Simulation summary

[HSE06 (partly with r2SCAN force constants) + T-matrix and Boltzmann transport] B3 AlSb, As_Sb center, neutral, defect concentration 1 × 10²⁰ cm⁻³ (remark: the same calculation in r2SCAN missed its lab check): lattice thermal conductivity κ_L at 200 K = 60.5 W m-1 K-1, lattice thermal conductivity κ_L at 400 K = 31.8 W m-1 K-1, lattice thermal conductivity κ_L at 600 K = 21.2 W m-1 K-1
[HSE06 on r2SCAN geometries] amorphous oxide with a metal composition of In:Ga:Zn = 2:3:1, O atom (bonded to 3 In and 1 Zn; 3.15 Å from the defect) at an O vacancy (charge 0; the missing O was bonded to 2 In, 1 Ga and 1 Zn; nearest metals Ga at 1.6 Å, In at 1.7 Å, Zn at 2.1 Å, In at 2.5 Å and In at 3.5 Å) (remark: such values missed their lab check; a learned potential made the glass): nuclear quadrupole coupling constant C_Q of ¹⁷O = 2.66 MHz
[r2SCAN-D4//ωB97X-D3(BJ)] SiF3⁺ + OAc + 2e⁻ channel in electron ionization of gas-phase SiF3(OAc) (remark: not checked against measurements): thermochemical reaction threshold ΔE(0 K) = 14.15 eV
[r2SCAN+rVV10] antipolar orthorhombic HfO2 (Pbca) with 12.5 cat.% La, 6.25 cat.% Ge and charge-compensating oxygen vacancies (3.12% of O sites), stress-free, Hf26La4Ge2O62 SQS supercell, one configuration: average Bader charge per La atom = 2.15 e, average Bader charge per Hf atom = 2.72 e, average Bader charge per Ge atom = 2.50 e, average Bader charge per O atom = -1.36 e
[harmonic transition-state theory on optB88-vdW//rev-vdW-DF2] CH2CH + O → C2H2 + OH reaction with all species adsorbed on Mo(321) (remark: the same calculation in rev-vdW-DF2 missed its lab check on barriers): 200 °C forward rate constant per site at unit coverages, log10(k/s⁻¹) = 0.9, 300 °C forward rate constant per site at unit coverages, log10(k/s⁻¹) = 3.1, 400 °C forward rate constant per site at unit coverages, log10(k/s⁻¹) = 4.6, log10 of the site-normalized backward rate constant in s⁻¹ at unit coverages, 300 °C = 1.2
[PBE0-D3(BJ)] gas-phase reaction GaCl2(SMe) → GaCl2 + SMe: d(Ga-S) to the leaving ligand in the reactant = 2.157 angstrom, Wiberg-Mayer bond order to the leaving group (total) = 1.12, reciprocal of the compliance constant of the bond that breaks = 241 N/m, atoms-in-molecules (AIM) charge on the leaving ligand in the reactant = -0.34 e, vertical electronic dissociation energy (unrelaxed fragments) = 324 kJ mol⁻¹
[DFT-PBEsol] Pca2₁ Hf0.5Zr0.5O2 with 18.8% Gd on cation sites, compensated by vacancies on 4.69% of O sites, stress-free, Hf13Zr13Gd6O61 SQS supercell, one configuration (remark: not checked against measurements; the polar phase is strongly distorted; a more distorted form of the stress-free polar phase is lower): a-axis length = 5.243 angstrom, unit-cell parameter b = 5.132 angstrom, unit-cell parameter c = 5.142 angstrom
[DFT-PBEsol] layered hexagonal AlN, held flat, on a wurtzite-phase (0001) template at -1% epitaxial strain (remark: the same calculation in HSE06 missed its lab check): calculated electronic band gap = 3.65 eV
[DFT-r2SCAN] Σ7 (0001) twist grain boundary in hcp Re (remark: not checked against measurements): ideal work of separation referenced to relaxed pristine surfaces = 4.65 J m-2, energy per unit area to cleave the defect-free crystal along the boundary planes = 5.53 J m-2
[optB88-vdW//r2SCAN+rVV10] disordered RuO2/Ru(0001) with 3.8 OH nm⁻², a stand-in for ruthenium's native oxide, reaction O-H* + MoOF4 → O-MoOF3* + HF, slab cell with a surface area of 1.57 nm² (remark: r2SCAN+rVV10 missed its lab check on barriers; its electronic state is in doubt; one patch of a glass that a learned potential made): energy of the transition state with respect to the separated reactants = -0.90 eV
[harmonic transition-state theory on optB88-vdW//rev-vdW-DF2] RhCl(PF3)2* → Rh(PF3)2* + Cl* on Rh(111) already carrying 6.4 × 10¹⁴ CH3/cm², lateral cell area: 1.57 nm² (remark: the same calculation in rev-vdW-DF2 missed its lab check on clean surfaces' barriers; the saddle has no imaginary mode on a rigid slab; may be too fast, as any rise to the separated fragments isn't counted): decadic logarithm of the forward rate coefficient in s⁻¹ at 200 °C = 9.4, decadic logarithm of the forward rate coefficient in s⁻¹ at 300 °C = 10.0, decadic logarithm of the forward rate coefficient in s⁻¹ at 400 °C = 10.4, log10 of the probability of reaction per impinging gas molecule at 300 °C, provided the layer does not block it = 0.0
[r2SCAN on r2SCAN+rVV10 geometries] O-precovered Ru(0001) (0.25 ML, hcp sites, 2×2), O atom (bonded to H and C; donating an H bond to O) of intact adsorbed acetic acid, areal coverage of 0.99 per square nanometer: net Bader charge of the oxygen atom in the ground state = -1.24 e, final-state Bader charge of O, including the core-hole charge = -0.75 e, change in adsorbate Bader electron population from the ground state to the core-hole state (overestimates electron transfer) = 0.49
[LAK on r2SCAN geometries] a-InGaZnO4 (cooling rate 270 K/ps), O atom (bonded to 1 Ga and 3 Zn; 3.68 Å from the defect) at interstitial H (charge +1; as a hydroxyl; nearest metals Ga at 2.5 Å, Ga at 2.6 Å, Ga at 2.7 Å, In at 2.8 Å and Zn at 2.8 Å) (remark: such values missed their lab check; a learned potential made the glass): nuclear quadrupole coupling constant C_Q of ¹⁷O = 2.29 MHz
[ωB97M-V//ωB97X-D3(BJ)] gaseous PH2(CF3), name: (trifluoromethyl)phosphine (remark: not checked against measurements): adiabatic IP = 10.27 eV
[LAK on r2SCAN geometries] a-InGaO (In:Ga = 1:1), Ga atom (bonded to 4 O; 3.12 Å from the defect) at an O vacancy holding two H (charge 0; as two H on metals; the missing O was bonded to 2 In and 1 Ga; nearest metals Ga at 1.9 Å, In at 2.1 Å, In at 2.2 Å, Ga at 3.6 Å and In at 3.7 Å) (remark: such values missed their lab check; a learned potential made the glass): ⁷¹Ga C_Q = -5.7 MHz
[PBE0-D3(BJ) on r2SCAN+rVV10 geometries] a-SiO2 with OH:Si = 1:6 (Si36O75H6 cell), one HF molecule (remark: not checked against measurements; the glass is a bond-switching model; in some cells a lower path may be missing): overall permeation barrier along the optimal minimum-energy path (MEP) through the glass, referenced to the isolated gas species (5-cell median) = 0.09 eV, 5-cell median of the bottleneck energy on the easiest diffusion path through the glass, relative to the most stable site = 0.64 eV
[a collision-limit estimate on r2SCAN-D4//PBE0-D3(BJ)] gas-phase reaction ReCl5 → ReCl4 + Cl (remark: not checked against measurements; a ground state's spin is unsure): log10 of the upper limit to the high-pressure-limit rate constant (s⁻¹) at 200 °C = -13.7, log10 of the upper limit to the high-pressure-limit rate constant (s⁻¹) at 300 °C = -8.3, log10 of the upper limit to the high-pressure-limit rate constant (s⁻¹) at 400 °C = -4.6
[DFT-r2SCAN] wurtzite GaN (space group P63mc), Si on Ga's site next to a vacancy of N, net spin 1 μB at charge +1 and 0 μB at charge 0 (remark: a lower electronic state was found; the pair isn't bound at some charges; such values missed their lab check): lattice relaxation energy in charge state +1, starting from the relaxed structure of charge state 0 = 0.90 eV, Huang–Rhys factor in charge state +1, starting from the geometry of charge state 0 = 42, effective phonon energy ħΩ in charge state +1, along the +1/0 configuration coordinate = 19 meV, lattice relaxation energy in charge state 0, starting from the relaxed structure of charge state +1 = 0.77 eV, Huang–Rhys factor in charge state 0, starting from the geometry of charge state +1 = 29, effective phonon energy ħΩ in charge state 0, along the +1/0 configuration coordinate = 22 meV
[harmonic transition-state theory on r2SCAN+rVV10//rev-vdW-DF2] reaction TiF* + H* → Ti* + HF* on Si/Ti-terminated C54-TiSi2(131) (axes a < b < c) (remark: the same calculation in rev-vdW-DF2 missed its lab check on barriers; only an estimate, as no saddle converged): 200 °C forward rate constant per site at unit coverages, log10(k/s⁻¹) = -8.9, 300 °C forward rate constant per site at unit coverages, log10(k/s⁻¹) = -4.9, 400 °C forward rate constant per site at unit coverages, log10(k/s⁻¹) = -2.1, log10 of the site-normalized backward rate constant in s⁻¹ at unit coverages, 300 °C = 13.1
[r2SCAN on r2SCAN+rVV10 geometries] Si-face 4H-SiC(0001) with 1 ML of H in on-top sites, O atom (bonded to C and Si of the surface) of adsorbed atomic O, areal coverage of 1.02 per square nanometer (remark: at best metastable, as a reacted form is lower; a bond of the surface opens): net Bader charge of the oxygen atom in the ground state = -1.35 e, final-state Bader charge of O, including the core-hole charge = -0.81 e, change in adsorbate Bader electron population from the ground state to the core-hole state (overestimates electron transfer) = 0.46
[HSE06 on r2SCAN geometries] amorphous oxide with a metal composition of In:Ga:Zn = 2:1:3, O atom (bonded to 1 In, 1 Ga and 1 Zn; 3.28 Å from the defect) at an O vacancy holding one H (charge +1; as H on metal; the missing O was bonded to 1 In and 2 Zn; nearest metals Zn at 2.0 Å, Zn at 2.2 Å, In at 2.5 Å, Zn at 3.0 Å and In at 3.1 Å) (remark: such values missed their lab check; a learned potential made the glass): nuclear quadrupole coupling constant C_Q of ¹⁷O = 4.89 MHz
[DFT-HSE06] oxygen-deficient tetragonal Hf0.75Zr0.25O2 (P42/nmc), 1.56% of O sites vacant with no charge compensation, stress-free, Hf24Zr8O63 SQS supercell, one configuration (remark: not checked against measurements): shortest pseudocubic lattice parameter = 5.060 angstrom, b_pc (a_pc ≤ b_pc ≤ c_pc) = 5.060 angstrom, longest pseudocubic axis = 5.185 angstrom
[rev-vdW-DF2] SiH3SiHSiH3 adsorbed on Co/Si-terminated CoSi(100): adsorbate net charge from Bader charge analysis = 0.06 e, adsorption-induced work function shift Δφ for a surface area of 1.17 nm² per adsorbate = 0.05 eV, ω_max of the adsorbate (harmonic) = 2111 cm-1
[r2SCAN+SOC + Boltzmann transport] YCo2Si2 (space group I4/mmm) (remark: the same calculation in r2SCAN missed its lab check): phonon-limited electron mean free path at 295 K along the a axis, calculated as ρλ divided by the phonon-limited resistivity = 11.2 nm, electron mean free path λ along c at 295 K, from the ρλ product and the phonon-limited resistivity = 13.7 nm, electron mean free path along [100], weighted by contribution to the current, at 295 K = 12.5 nm, electron mean free path along [001], weighted by contribution to the current, at 295 K = 14.3 nm